Simulation summary

When CeYZn2As2O2 (P4mm) is calculated with r2SCAN meta-GGA, the field gradient's asymmetry (Y) is 0.05 and the field gradient's asymmetry (Zn) is 0.69. When IrRhCoNb (Pmmm, orthorhombic) is calculated with r²SCAN + SOC, the magnetic anisotropy constant is 0.094 MJ/m³ and the magnetic anisotropy energy is 0.033 meV per magnetic atom. When ZnNi9Ti2 (P4/mmm, tetragonal) is calculated with r²SCAN + SOC, the orbital moments (spins along c, Ti) is -0.002 μB and the orbital moments (spins along a, Ti) is -0.001 μB. When HgKBC3N3Cl (P21/c, monoclinic) is calculated with r2SCAN meta-GGA, the field gradient Vzz (Hg) is -69.4 ×10²¹ V/m² and the field gradient's asymmetry (Hg) is 0.04.